| crystal | symmetry | functional | result |
|---|---|---|---|
| Ca5Ge2As2 | Cmce | r²SCAN+rVV10 | volume 25.7 Å³/atom |
| BaCd2Sb2 (barium cadmium antimonide) | P-3m1 | r²SCAN+rVV10 | mean Bader charge (Ba) 1.31 e; mean Bader charge (Cd) 0.34 e; mean Bader charge (Sb) -1.00 e |
| Hf2GeSi | Amm2 | r²SCAN | mean Bader basin volume (Hf) 14.9 Å³; mean Bader basin volume (Ge) 20.4 Å³; mean Bader basin volume (Si) 19.6 Å³ |
| SrSe2F10 | C2/c | r²SCAN+rVV10 | energy of formation -2.40 eV/atom |
| RbK2CoO4 (rubidium potassium cobalt oxide) | I-42m | r²SCAN+U shifted to the HSE06 gap | calculated onset above band gap 0.02 eV; onset of direct absorption at 10 per μm 2.47 eV; direct absorption at 589 nm 0.00 per μm; efficiency of an ideal solar cell 0.5 μm thick by direct absorption 13.8 % |
| C7H7ClN2 | Cc | r²SCAN+rVV10 | bulk modulus 17 GPa |
| Ca3Ga2Si4 (calcium gallium silicide) | C2/m | r²SCAN | mean Bader charge (Ca) 1.36 e; mean Bader charge (Ga) -0.49 e; mean Bader charge (Si) -0.77 e |
| Li2BaSnSe4 (lithium barium tin selenide) | I-42m | r²SCAN+rVV10 | electron density of states mass 0.49 m_e; effective density of conduction states at 300 K 8.5e+18 per cm³; distance to the next conduction band 1.82 eV; hole mass 0.79 m_e; hole density of states mass 0.82 m_e; effective density of valence states at 300 K 1.9e+19 per cm³ |
| PtAu2Sn2Ge2 (platinum gold tin germanide) | C2/m | r²SCAN | elastic constant (C44) 33.6 GPa; elastic constant (C55) 40.5 GPa; elastic constant (C66) 33.5 GPa; elastic constant (C15) -13.1 GPa; elastic constant (C25) 6.9 GPa; elastic constant (C35) -11.0 GPa |
| In5Sb (indium antimonide) | Amm2 | r²SCAN | states at Fermi level with spin-orbit coupling 0.37 per eV per atom |
| PrRuSi (praseodymium ruthenium silicide) | P4/nmm | r²SCAN | unscreened plasma energy of free electrons 3.59 eV; least unscreened plasma energy over polarisations 3.35 eV; lowest plasmon 7.93 eV; sunlight absorbed by an opaque piece 50 %; daylight through a 10 nm film 26 %; width of hyperbolic range 0.00 eV |
| TlCaUCl6 | P-31c | r²SCAN+U | volume 33.8 Å³/atom |